## wurtzite aluminum nitride (P6₃mc), substitutional Zr on the Al site (Zr_Al), charge -1, spin 1, about C3v symmetry, nucleus: Zr with 5 N at 2.14 to 2.66 Å, part of the defect and with the most spin
DFT-HSE06 results
remark: hardly checked against measurements for such a metal; much of the isotropic part may be the PAW potential's error; the isotropic part is numerically unsure by about 3 MHz; the orbital term is left out, and may be large; the isotropic part lacks core polarization
a_iso(⁹¹Zr): 75.2 MHz

## lone Mg adatom at a square-microfaceted A step on Pt(111)
r2SCAN+rVV10 results
remark: this method missed its lab check on metal adatoms; the slab's magnetism may be an artefact
step-foot adsorption energy, E_ads = E(slab+atom) − E(slab) − E(atom): -4.360 eV

## monoclinic HfO2 (P21/c), Sr on Hf's site next to W on Hf's site, charge +1, spin 1/2, about C1 symmetry, nucleus: Sr with 7 O at 2.33 to 2.47 Å, part of the defect, 2.37 Å from the atom with the most spin
DFT-HSE06 results
remark: this charge is never the stable one
atomic f spin population ρ_f (PAW sphere): 0.002 electrons

## hexagonal niobium nitride (NbN) (P6̄m2), Ag solute, chemical-potential range limited by precipitation of the pure elements or by vacancies forming spontaneously, without other compounds as competing phases
PBEsol on r2SCAN geometries results
remark: the same calculation in r2SCAN missed its lab check; this route is in doubt
equilibrium activation energy Q for diffusion via N vacancies in the Nb-rich limit, measured from its lowest-energy site: 7.87 eV
activation energy for N-vacancy-mediated diffusion at equilibrium under N-rich conditions, referenced to the most stable site: 15.86 eV

## ferroelectric lithium niobate (R3c), substitutional K on the Li site (K_Li)
r2SCAN with HSE06 band edges results
remark: the carriers may be the host's own; a charge may not be stable; a further charge may be stable
upper limit of the stable charge-state range: 4 e

## cubic ruthenium monosilicide (RuSi) (Pm3̄m), relaxed [111] tensile loading at a fixed hydrostatic pressure of 8 GPa, with the pressurized crystal as the stress and strain reference
RPBE results
remark: past the first instability in r2SCAN
true stress at 25% elongation: 22.3 GPa
true stress at 27.5% elongation: 22.4 GPa
true stress at 30% elongation: 22.4 GPa
true stress at 32.5% elongation: 22.2 GPa
true stress at 35% elongation: 22.2 GPa
true stress at 37.5% elongation: 22.0 GPa

## amorphous In-Ga mixed oxide with a molar In-to-Ga ratio of 1:2, O atom (bonded to 2 In and 2 Ga at 1.88 to 2.36 Å), defect-free, melt-quenched sample 6
DFT-r2SCAN results
remark: such values missed their lab check; a learned potential made the glass
¹⁷O C_Q: -2.50 MHz
EFG tensor asymmetry: 0.83

## adlayer of EtCp on Al-terminated NiAl(100), 1.0 nm² surface supercell
r2SCAN+rVV10//rev-vdW-DF2 results
remark: not checked against measurements
mean energy of formation per adsorbate from CH₄(g) and H₂(g) at 1.0 per nm²: 5.46 eV
mean energy of formation per adsorbate from CH₄(g) and H₂(g) at 2.0 per nm²: 5.56 eV
mean energy of formation per adsorbate from CH₄(g) and H₂(g) at 3.0 per nm²: 5.76 eV
mean energy of formation per adsorbate from CH₄(g) and H₂(g) at 4.0 per nm²: 6.53 eV

## amorphous In-Ga-Zn oxide (In:Ga:Zn = 3:2:1), O atom (bonded to 1 In, 1 Ga and 1 Zn; 3.00 Å from the defect) at interstitial H (charge -1; as a hydroxyl; nearest metals Ga at 2.5 Å, Ga at 2.6 Å, Ga at 2.6 Å, In at 2.8 Å and In at 2.8 Å)
DFT-r2SCAN results
remark: not checked against measurements; a learned potential made the glass; it may ionize in a larger cell; metals trap two of the electrons, and in HSE06 such forms are almost never as stable as charge +1; includes a lasting rearrangement of the glass; without the cell's charged background, about 0.2 eV higher per unit of positive charge; with the core hole its sign may differ
O 1s binding energy shift in the initial-state approximation, relative to the O mean in the pristine film: 0.05 eV
O 1s binding energy shift in the initial-state approximation, relative to the same atom without the defect: 0.23 eV

## a-InGaZnO (In:Ga:Zn = 5:1:3), O atom (bonded to 1 In and 3 Zn at 1.96 to 2.11 Å), defect-free, melt-quenched sample 6
HSE06 on r2SCAN geometries results
remark: such values missed their lab check; a learned potential made the glass
¹⁷O C_Q: 2.58 MHz

## amorphous In-Ga-Zn oxide (In:Ga:Zn = 1:2:1), Zn atom (bonded to 5 O; 3.38 Å from the defect) at an O vacancy (charge +2; the missing O was bonded to 1 In, 2 Ga and 1 Zn; nearest metals In at 2.2 Å, Ga at 2.3 Å, Ga at 2.3 Å, Zn at 2.4 Å and Ga at 3.2 Å)
HSE06 on r2SCAN geometries results
remark: such values missed their lab check; a learned potential made the glass; includes a lasting rearrangement of the glass
C_Q(⁶⁷Zn): -7.8 MHz

## GaN(101̄0) with one NH₂ on each top Ga and one H on each top N, after adsorption of 1.0 HF per nm², surface unit cell of 0.99 nm²
r2SCAN+rVV10 results
remark: from a provisional projection
ICOHP(F-Ga), mean for added F bonded to 1 Ga: -6.39 eV
mean ICOBI per F–Ga bond, added F with 1 Ga neighbors: 0.57

## a-InGaZnO₄ model prepared by cooling at 3 K/ps, metal atom (of those within 4 Å) whose 1s level changes most at interstitial H (charge +1)
r2SCAN ΔSCF results
remark: not checked against measurements; a learned potential made the glass; without the cell's charged background, about 0.2 eV higher per unit of positive charge; most sites include a lasting rearrangement of the glass
average Zn 2p chemical shift at 7 zinc sites from the mean zinc binding energy in the defect-free film: 0.21 eV
minimum Zn 2p core-level binding-energy shift over 7 Zn sites (relative to the Zn mean in the defect-free film): -0.19 eV
Zn 2p binding energy minus its mean over Zn atoms in the defect-free film, highest of 7 sites where the atom in question is Zn: 0.70 eV

## a-In₂O₃, In atom (neighbours O at 2.10, 2.12, 2.13 and 2.23 Å; H at 1.84 Å; nearest metal In at 3.14 Å; 1.84 Å from the defect) at interstitial H (charge -1; as H on metal; nearest metals In at 1.8 Å, In at 2.0 Å, In at 3.1 Å, In at 3.2 Å and In at 3.2 Å)
LAK ΔSCF on r2SCAN geometries results
remark: not checked against measurements; a learned potential made the glass; usually not the lowest form at this charge; without the cell's charged background, about 0.2 eV higher per unit of positive charge
In 3d chemical shift in binding energy, referenced to the average of all In sites in the defect-free film: -0.28 eV

## antiferrodistortive STO, substitutional Ir on the Ti site (Ir_Ti), q = 0, S = 1/2, approximately C1 symmetry
DD-PBE0 on HSE06 geometries results
remark: some of the distortion may be the host's own
total spin population on the Ir atoms: 0.62 electrons
total spin population on the O atoms: 0.37 electrons
total spin population on the Sr atoms: 0.00 electrons
total spin population on the Ti atoms: 0.00 electrons

## interstitial H near the interface of Si3N4 on Si(111), 0.8 Å into the amorphous Si3N4 from interface 2, bonded to 1 N at charge +1, bonded to 1 Si at charge -1
DFT-r2SCAN results
remark: one site in one model; the H stays a proton, with its electrons on the stack's own atoms; the same calculation in HSE06 missed its lab check
trap energy E_T − E_V for the +1/0 transition, referenced to the Si valence band: 0.27 eV
trap energy E_T − E_V for the 0/-1 transition, referenced to the Si valence band: 0.50 eV

## trimethylsilylated amorphous SiO₂ (2.1 OSiMe3 and 2.1 OH per nm²), one impact of a neutral 50 eV Ar atom, θ = 0° from the surface normal, impact parameter b = 1.65 Å (H, height 1.5 Å) and 0.92 Å (O, depth 1.2 Å), T_slab = 0 K, depth = 0 at the topmost host atom, negative above
r2SCAN molecular dynamics results
remark: one trajectory, not a mean; a learned potential made the glass
projectile nearest-neighbour distance after 26.2 fs: 1.72 angstrom
projectile nearest-neighbour distance after 29.8 fs: 1.58 angstrom
projectile nearest-neighbour distance after 73.1 fs: 2.19 angstrom
projectile nearest-neighbour distance after 162.6 fs: 2.70 angstrom
projectile nearest-neighbour distance after 278.9 fs: 3.21 angstrom
projectile nearest-neighbour distance after 393.7 fs: 3.35 angstrom

## beta-Ga2O3 (C2/m), Hf on Ga's site next to Li on Ga's site, charge +1, spin 1, on the Ga site with 4 O at a mean 1.84 Å and the Ga site with 6 O at a mean 2.00 Å, about C1 symmetry, nucleus: Ga with 6 O at 1.93 to 2.06 Å, 2.01 Å from the atom with the most spin
DFT-HSE06 results
remark: the isotropic part lacks core polarization
⁶⁹Ga A-tensor eigenvalue of least magnitude: -32.5 MHz
gallium-69 hyperfine parameter along the principal axis of second-strongest coupling: -32.9 MHz
principal value of A(⁶⁹Ga) with the greatest magnitude: -34.1 MHz

## one Ta adatom on freestanding monolayer h-BN with a single V_B, in-plane lattice expanded by 2% biaxially
RPBE on r2SCAN+rVV10 geometries results
remark: the same calculation in r2SCAN+rVV10 missed its lab check
binding strength at the deepest site, measured from the isolated atom (positive if bound): 10.87 eV
E_TS (through-sheet penetration, free atom = 0): -10.06 eV
most favourable site energy, adatom on the perfect sheet taken as zero: -10.72 eV
transition-state energy for passing through the sheet, relative to an adatom on the pristine sheet: -9.91 eV

## reactant complex of the gas-phase abstraction Al(CH3CH(CH3)O)(CH3)2 + Br → Al(CH3CH(CH3)O)(CH2)(CH3) + HBr, doublet state
PW6B95-D3(BJ)//ωB97X-D3(BJ) results
remark: not checked against measurements
enthalpy relative to the separated reactants at 298 K: -130.9 kJ/mol

## bare molybdenum (110) substrate, band of the C-H stretch of CH3 bonded to In and Mo (the higher in wavenumber of 2 such; one mode per cell) at the reacting site after the step InMe3 → InMe2* + Me*, 1.1 nm² supercell
rev-vdW-DF2 results
remark: not checked against measurements; the product may have lower forms
IR intensity per cell with the field normal to the surface: 5.3 km/mol

## reaction CNH* → NH* + C* on Al-terminated D023-ZrAl3(110)
rev-vdW-DF2 results
remark: not checked against measurements
reaction energy E_rxn, non-interacting separate adsorbates: -1.04 eV

## cubic vanadium (V) (Im3̄m), one boron atom captured by a single vacancy, B in 14-fold V coordination
DFT-r2SCAN results
remark: run without spin, though r2SCAN would give the crystal moments
net Bader charge of boron: -1.43 e
Bader atomic volume of boron: 14.2 Å^3

## interstitial B at the coincidence interface of tetragonal MoSi2(110) with TiN(001), one solute atom per 1.06 nm², matched at 6:12 surface cells, rotated by 1.7°, TiN strained by 2.7% and -3.8%
RPBE results
remark: the same calculation in r2SCAN missed its lab check; an idealized interface, with no sites tried inside the TiN
effect of solute on work of separation, per solute atom, Rice-Wang (positive = cohesion-enhancing, negative = embrittling), TiN-side fracture surface carrying the solute: 2.30 eV